Computed values

Compound & Space group & Case & Theory & Remark & Result & experiment \\
\hline
orthorhombic TiOCl (titanium(III) oxychloride) & Pmmn, no. 59 & two-dimensional structure, 1 ML & r2SCAN+D3(BJ) & - & density of electronic states g(E) within roughly 0.2 eV on either side of the Fermi level 0.508 states/eV per atom & - \\
tetragonal Sn$_{2}$AgLi$_{2}$ (001) & I4$_{1}$/amd, no. 141 & 19.8 Å thick & GGA-PBE & - & density of electronic states g(E) within roughly 0.2 eV on either side of the Fermi level 0.378 states/eV per atom & - \\
fcc copper & - & - & r2SCAN meta-GGA & - & density of electronic states g(E) within roughly 0.2 eV on either side of the Fermi level 0.291 states/eV per atom; average v$_{F}$ 11.39 10⁵ m/s & - \\
trigonal MoTiN$_{2}$ (10$\bar{1}$0) & P$\bar{3}$m1, no. 164 & 9.7 Å thick & DFT-LDA & - & density of electronic states g(E) within roughly 0.2 eV on either side of the Fermi level 0.440 states/eV per atom & - \\
tetragonal Cu$_{2}$SrSb$_{2}$ & P4/nmm, no. 129 & - & WC & - & density of electronic states g(E) within roughly 0.2 eV on either side of the Fermi level 0.315 states/eV per atom & - \\
Au2Ag & - & (0001) film, about 14 Å thick ({111} on the underlying cubic axes), with Ni for the outermost Au & DFT-LDA & - & density of electronic states g(E) within roughly 0.2 eV on either side of the Fermi level 1.314 states/eV per atom; spin polarisation near the Fermi level -74.04 %; largest single-site spin moment (m$_{max}$) 0.548 μ_B & - \\
fcc iridium (001) & Fm$\bar{3}$m, no. 225 & 15.3 Å thick & r2SCAN meta-GGA & - & density of electronic states g(E) within roughly 0.2 eV on either side of the Fermi level 1.007 states/eV per atom & - \\
monoclinic SnNbS$_{3}$Se & Cm, no. 8 & two-dimensional structure, 2-layer slab & optB88-vdW & - & density of electronic states g(E) within roughly 0.2 eV on either side of the Fermi level 0.194 states/eV per atom & - \\
tetragonal Ru$_{2}$LuSi$_{2}$ & I4/mmm, no. 139 & - & r2SCAN meta-GGA & - & density of electronic states g(E) within roughly 0.2 eV on either side of the Fermi level 0.446 states/eV per atom & - \\
CoPd3 & Pm-3m & - & AM05 & - & density of electronic states g(E) within roughly 0.2 eV on either side of the Fermi level 1.703 states/eV per atom; spin polarisation near the Fermi level -69.77 %; largest single-site spin moment (m$_{max}$) 2.073 μ_B & CoPd3 (phase not stated): ordered moment 2 μB (for Co, neutron diffraction) \\
rhombohedral TaZrC$_{2}$ (11$\bar{2}$0) & R$\bar{3}$m, no. 166 & 8.0 Å thick & GGA-PBE & - & density of electronic states g(E) within roughly 0.2 eV on either side of the Fermi level 0.287 states/eV per atom & - \\
cubic NiVSi (110) & F$\bar{4}$3m, no. 216 & 9.6 Å thick & GGA-PBEsol & doubtful & density of electronic states g(E) within roughly 0.2 eV on either side of the Fermi level 0.737 states/eV per atom & - \\
orthorhombic Nb$_{3}$TaS$_{8}$ (100) & Cmmm, no. 65 & 8.5 Å thick & GGA-PBEsol & - & density of electronic states g(E) within roughly 0.2 eV on either side of the Fermi level 0.706 states/eV per atom & - \\
Ti2CSi & Imm2 & (100) surface, 7.3 Å film & GGA-PBEsol & - & density of electronic states g(E) within roughly 0.2 eV on either side of the Fermi level 0.965 states/eV per atom & - \\
GeSe2 & P-3m1 & sheet, 4 layers & optB86b-vdW & - & density of electronic states g(E) within roughly 0.2 eV on either side of the Fermi level 0.296 states/eV per atom & - \\
hexagonal VTaN$_{2}$ (11$\bar{2}$0) & P$\bar{6}$m2, no. 187 & 8.6 Å thick & GGA-PBE & - & density of electronic states g(E) within roughly 0.2 eV on either side of the Fermi level 0.651 states/eV per atom & - \\
trigonal Mo$_{2}$Nb & P$\bar{3}$m1, no. 164 & - & GGA-PBEsol & - & density of electronic states g(E) within roughly 0.2 eV on either side of the Fermi level 0.536 states/eV per atom & - \\
Ga$_{2}$NbSc & - & (110)-cut slab, t ≈ 8 Å, outermost Nb atoms replaced with Ti & optB88-vdW & - & density of electronic states g(E) within roughly 0.2 eV on either side of the Fermi level 0.948 states/eV per atom & - \\
tetragonal IrO$_{2}$ (iridium oxide) & P4$_{2}$/mnm, no. 136 & (100)-oriented surface, 11.4 Å thick & DFT-LDA & - & density of electronic states g(E) within roughly 0.2 eV on either side of the Fermi level 0.821 states/eV per atom & - \\
ZrN & P63/mmc & (10-10) surface, 5.5 Å film & WC & - & density of electronic states g(E) within roughly 0.2 eV on either side of the Fermi level 0.379 states/eV per atom & - \\
MnP-type platinum silicide (010) & - & 7.3 Å thick & r2SCAN+rVV10 & - & density of electronic states g(E) within roughly 0.2 eV on either side of the Fermi level 0.373 states/eV per atom & - \\
trigonal MoVN$_{2}$ (10$\bar{1}$0) & P$\bar{3}$m1, no. 164 & 9.7 Å thick & r2SCAN meta-GGA & - & density of electronic states g(E) within roughly 0.2 eV on either side of the Fermi level 0.492 states/eV per atom & - \\
TiMo3CN & Imm2 & (100) surface, 4.3 Å film & DFT-LDA & - & density of electronic states g(E) within roughly 0.2 eV on either side of the Fermi level 0.722 states/eV per atom & - \\
tetragonal WP (tungsten phosphide) & I4$_{1}$md, no. 109 & (110)-oriented surface, 5.7 Å thick & GGA-PBEsol & - & density of electronic states g(E) within roughly 0.2 eV on either side of the Fermi level 0.793 states/eV per atom & - \\
tetragonal chromium monoboride (110) & I4$_{1}$/amd, no. 141 & 5.1 Å thick & r2SCAN+rVV10 & doubtful & density of electronic states g(E) within roughly 0.2 eV on either side of the Fermi level 0.689 states/eV per atom & - \\
NaTl-type InNa & - & - & GGA-PBEsol & - & density of electronic states g(E) within roughly 0.2 eV on either side of the Fermi level 0.264 states/eV per atom; average v$_{F}$ 7.361 10⁵ m/s & - \\
hcp magnesium (0001) & - & 10.3 Å thick & DFT-LDA & doubtful: the k-mesh, or the interpolation on it, may be too coarse & density of electronic states g(E) within roughly 0.2 eV on either side of the Fermi level 0.454 states/eV per atom & - \\
orthorhombic NiTiSi$_{2}$ (100) & Pmn2$_{1}$, no. 31 & 5.7 Å thick & GGA-PBE & - & density of electronic states g(E) within roughly 0.2 eV on either side of the Fermi level 0.725 states/eV per atom & - \\
CuAu-type BiNa & - & - & GGA-PBE & - & density of electronic states g(E) within roughly 0.2 eV on either side of the Fermi level 0.358 states/eV per atom; average v$_{F}$ 10.60 10⁵ m/s & - \\
orthorhombic Zn$_{4}$AgNi$_{3}$ & Cmmm, no. 65 & - & GGA-PBE & - & density of electronic states g(E) within roughly 0.2 eV on either side of the Fermi level 0.383 states/eV per atom & - \\
rhombohedral ZrMg (11$\bar{2}$0) & R$\bar{3}$m, no. 166 & 10.6 Å thick & r2SCAN meta-GGA & - & density of electronic states g(E) within roughly 0.2 eV on either side of the Fermi level 0.891 states/eV per atom & - \\
B20 PtAl & P213 & (001) surface, 9.7 Å film & GGA-PBE & - & density of electronic states g(E) within roughly 0.2 eV on either side of the Fermi level 0.325 states/eV per atom & - \\